Relaxed structures from a DFT study of the reaction Ru(CH2CHCHCH2)(PhEt)* → Ru(CH2CHCHCH)(PhEt)* + H* on Ru(10-15) precovered with 5.9 O per nm²

They can include metastable forms and reference structures, such as a clean host or a free molecule. Learned potentials proposed many of the starting structures, and made any amorphous part.

A slab (O10Ru100), relaxed in rev-vdW-DF2 with the first 50 atoms held:
110
Lattice="14.2115 0 0 -6.4626 11.9131 0 0 0 25" pbc="T T F"
Ru 7.378 0.919 6
Ru 6.086 3.301 6
Ru 4.793 5.684 6
Ru 3.501 8.067 6
Ru 2.208 10.449 6
Ru 0.273 0.148 6.134
Ru -1.02 2.53 6.134
Ru -2.312 4.913 6.134
Ru -3.605 7.296 6.134
Ru -4.897 9.678 6.134
Ru 4.793 1.058 6.803
Ru 3.501 3.441 6.803
Ru 2.208 5.824 6.803
Ru 0.916 8.206 6.803
Ru -0.377 10.589 6.803
Ru 11.899 0.287 6.937
Ru 10.607 2.67 6.937
Ru 9.314 5.053 6.937
Ru 8.022 7.435 6.937
Ru 6.729 9.818 6.937
Ru 2.208 1.198 7.607
Ru 0.916 3.581 7.607
Ru -0.377 5.963 7.607
Ru -1.669 8.346 7.607
Ru -2.962 10.729 7.607
Ru 9.314 0.427 7.741
Ru 8.022 2.81 7.741
Ru 6.729 5.192 7.741
Ru 5.437 7.575 7.741
Ru 4.144 9.957 7.741
Ru -0.377 1.338 8.411
Ru -1.669 3.72 8.411
Ru -2.962 6.103 8.411
Ru -4.254 8.485 8.411
Ru -5.547 10.868 8.411
Ru 6.729 0.567 8.544
Ru 5.437 2.949 8.544
Ru 4.144 5.332 8.544
Ru 2.852 7.714 8.544
Ru 1.559 10.097 8.544
Ru 11.25 1.477 9.214
Ru 9.957 3.86 9.214
Ru 8.665 6.242 9.214
Ru 7.372 8.625 9.214
Ru 6.08 11.008 9.214
Ru 4.144 0.706 9.348
Ru 2.852 3.089 9.348
Ru 1.559 5.471 9.348
Ru 0.267 7.854 9.348
Ru -1.026 10.237 9.348
Ru 8.681 1.619 10.009
Ru 7.375 4.005 10.008
Ru 6.097 6.404 10.018
Ru 4.783 8.763 9.969
Ru 3.521 11.146 10.011
Ru 1.55 0.834 10.125
Ru 0.282 3.227 10.14
Ru -1.022 5.631 10.129
Ru -2.331 7.994 10.099
Ru -3.608 10.384 10.163
Ru 6.08 1.738 10.807
Ru 4.745 4.115 10.838
Ru 3.491 6.531 10.811
Ru 2.193 8.898 10.811
Ru 0.883 11.289 10.807
Ru 13.169 0.969 10.924
Ru 11.883 3.363 10.896
Ru 10.594 5.746 10.924
Ru 9.286 8.133 10.911
Ru 8.025 10.521 10.912
Ru 3.513 1.918 11.635
Ru 2.169 4.273 11.611
Ru 0.942 6.645 11.636
Ru -0.393 9.046 11.639
Ru 10.579 1.111 11.737
Ru 9.271 3.485 11.745
Ru 7.967 5.877 11.744
Ru -1.66 11.441 11.669
Ru 6.734 8.244 11.763
Ru 5.428 10.682 11.768
Ru -0.44 4.474 12.379
Ru -3.045 9.152 12.383
Ru 2.828 10.869 12.441
Ru 8.016 1.247 12.481
Ru 0.816 2.093 12.453
Ru 6.716 3.672 12.453
Ru 5.479 5.954 12.456
Ru -1.719 6.676 12.456
Ru -4.231 11.484 12.468
Ru 4.068 8.39 12.603
Ru 12.5 2.162 13.095
Ru 11.302 4.55 13.063
Ru 9.789 6.932 13.086
Ru 8.729 9.281 13.13
O 5.774 9.293 13.194
Ru 7.37 11.75 13.19
O 2.508 1.388 13.255
Ru 5.582 1.411 13.304
Ru 2.888 6.287 13.325
O -1.445 8.474 13.276
Ru 1.679 8.516 13.311
Ru 0.337 11.044 13.303
Ru 4.202 3.892 13.386
O -1.325 5.371 14
O -0.192 1.607 14.178
O -5.27 10.938 14.151
O 3.268 7.966 14.423
O 0.806 9.764 14.541
O 4.845 2.477 14.598
O 3.424 5.04 14.665
